First-principles data

Compound & Case & Theory & Remark & Nuclear quadrupole coupling constant C_Q of ¹⁷O [MHz] & Asymmetry η$_{Q}$ of the quadrupole coupling tensor \\
\hline
InGaZnO$_{4}$ (amorphous, low density, 5.53 g/cm³) & O atom (bonded to 1 In, 1 Ga and 1 Zn; to 1 In, 1 Ga and 2 Zn without the defect; 2.67 Å from the defect) at an O vacancy holding one H (charge +1; as H on metal; the missing O was bonded to 1 In and 2 Zn; nearest metals Zn at 1.5 Å, Zn at 1.6 Å, In at 2.5 Å, Ga at 2.9 Å and Zn at 3.4 Å) & r²SCAN & such values missed their lab check; a learned potential made the glass & 3.58 & 0.70 \\